DFT results

Task: estimate the Meep, on r²SCAN+U result for Ba$_2$NiUO$_6$ [Fm$\bar{3}$m] (gap: own, wavelength: 193, period: 100, width: 30, height: 150).
Answer: wire grid's extinction ratio at 193 nm 15.3 dB and wire grid's transmittance at 193 nm 44 %

Q: What does r2SCAN give for ZnInGaS$_4$ [I$\bar{4}$]?
A: The net magnetic moment is 0.00 μB/atom.

Q: What does AMSET without the carriers' screening of phonons (r²SCAN's bands fitted to HSE06's, with spin-orbit coupling) give for In$_4$AsP$_3$ [Amm2]?
A: The Seebeck coefficient with 10¹⁹ electrons per cm³ at 900 K by AMSET is -142 μV/K, the rate at which polar phonons scatter electrons in the pure crystal at 900 K is 34.3 per ps, the share of polar phonons in the pure crystal's scattering of electrons at 900 K is 93 % and the conductivity with 10¹⁹ electrons per cm³ at 900 K by AMSET is 475 S/cm.

Task: estimate the DD-RSH-CAM with spin-orbit coupling result for Ba$_2$InSbO$_6$ [Fm$\bar{3}$m].
Answer: calculated band gap 4.00 eV

Q: What does r²SCAN+rVV10 give for Hg$_4$CdAs$_2$I$_4$ [P2$_1$]?
A: The volume is 34.2 Å³/atom.

Task: estimate the r2SCAN result for HoPt$_3$ [Pm$\bar{3}$m] (remark: 4f moments left out).
Answer: net magnetic moment 0.00 μB/atom

Q: What does r2SCAN give for HfNbC2 [R-3m] (wavelength: 633, thickness: 10)?
A: The least plasma energy over polarisations is 5.78 eV, the ratio of the second-greatest to the greatest of the three principal plasma energies is 0.97, the reflectance at 633 nm is 28 %, the plasmonic quality −ε1/ε2 at 633 nm is 0.00, the lightness L* is 61 and the redness a* is 3.

Task: estimate the r2SCAN result for PrZrN$_2$ [R$\bar{3}$m].
Answer: volume 14.4 Å³/atom

Q: What does r2SCAN give for a (100) slab of cubic spinel CdIn$_2$O$_4$?
A: The ionization energy is 5.87 eV.

Q: What does derived from AMSET without the carriers' screening of phonons (r²SCAN's bands fitted to HSE06's, with spin-orbit coupling), and from the phonons' Boltzmann equation (r²SCAN) give for BeAl$_2$S$_4$ [I$\bar{4}$2m]?
A: The peak figure of merit with holes at 600 K for the lattice scaled from 300 K is 0.0411.

Task: estimate the ensemble Monte Carlo (on r²SCAN's valleys corrected by HSE06) result for AgMg2AlTe4 [I-42m].
Answer: mean velocity of electrons over their first 50 nm at 20 kV/cm 0.95 10⁷ cm/s and drift velocity of electrons at 20 kV/cm 1.163 10⁷ cm/s

Q: What does r2SCAN give for TiCd [P4/nmm]?
A: The largest atomic moment is 0.53 μB, the magnetisation is 0.00 T, the size of the spin polarisation at Fermi level is 0.00 % and the lead of parallel spins over the best other order is -4 meV per magnetic atom.

Task: estimate the G0W0 with the Wannier-Mott model (from r²SCAN) result for Tl$_3$GeTe$_3$ [P$\bar{1}$].
Answer: energy of the lowest direct exciton by G0W0 and the Bethe-Salpeter equation 1.44 eV

Task: estimate the r2SCAN result for MgMn$_2$Sb$_2$ [P$\bar{3}$m1].
Answer: bulk modulus 50 GPa

Task: estimate the r²SCAN+rVV10 result for InSn$_2$S$_4$ [Cmmm].
Answer: volume 23.8 Å³/atom

Task: estimate the HSE06 with spin-orbit coupling where it matters, at 300 K result for Sr$_2$AgTaO$_6$ [P2$_1$/m].
Answer: density-of-states mass of the holes in HSE06 4.11 mₑ

Q: What does r2SCAN give for a (110) slab of Zr$_2$Al$_3$ [Fdd2]?
A: The surface energy is 1.95 J/m2.

Q: What does Boltzmann equation in the hybrid HSE06 give for clinopyroxene MgGeO$_3$?
A: The share of the lattice thermal conductivity that is tunnelling between modes at 300 K by the Boltzmann equation in HSE06 is 4.85 %, the ratio of the best direction's lattice thermal conductivity to the worst's at 300 K by the Boltzmann equation in HSE06 is 1.94, the lattice thermal conductivity in its worst direction at 300 K by the Boltzmann equation in HSE06 is 8.00 W/(m K), the mean width of the phonons, as a share of their frequency, at 300 K by the Boltzmann equation in HSE06 is 1.26 % and the mean lattice thermal conductivity in HSE06 at 300 K is 10.53 W/(m K).

Q: What does r²SCAN+rVV10 give for NaLiZnS$_2$ [P3m1]?
A: The density is 2.96 g/cm³, the energy above competing phases is -12 meV/atom and the cohesive energy is 3.37 eV/atom.
Measurements on NaLiZnS2 (P-3m1) find a density of 2.885 g/cm³ (calculated from X-ray cell).

Q: What does r2SCAN give for NbMoGaC [P6$_3$mc]?
A: The bulk modulus is 192 GPa.

Q: What does PBEsol give for Ir3S8 [R-3]?
A: The bulk modulus is 120 GPa.

Task: estimate the r²SCAN with the coupling to phonons result for Sc$_5$Pd$_4$Si$_6$ [Immm].
Answer: Sommerfeld coefficient γ in r2SCAN, with any correction for spin-orbit coupling 13.25 mJ/(mol K²)

Task: estimate the r²SCAN+rVV10 result for a (103) slab of chalcopyrite CdSnP$_2$.
Answer: surface energy 0.84 J/m2

Q: What does HSE06 give for 1T-ZrS$_2$?
A: The calculated least direct gap is 2.45 eV.